Within DFT (r2SCAN), SmFe2Co2B [Cmm2] (face: (1 0 1)) (remark: 31% if the elements aren't told apart) is found to have a proportion of the equilibrium particle surface occupied by the dominant facet type of 17 %. Within DFT (r2SCAN), Fe2Co5 [C2/m] (remark: 69% if the elements aren't told apart) is found to have a proportion of the equilibrium particle surface occupied by the dominant facet type of 23 %. Within r2SCAN+rVV10, Cu2ZnSnTe2Se2 [C2] (remark: 35% if the elements aren't told apart) is found to have a proportion of the equilibrium particle surface occupied by the dominant facet type of 19 %. Li10BaMg2 [Fmmm] was studied in r2SCAN+rVV10 (remark: 20% if the elements aren't told apart), where its proportion of the equilibrium particle surface occupied by the dominant facet type equals 14 %.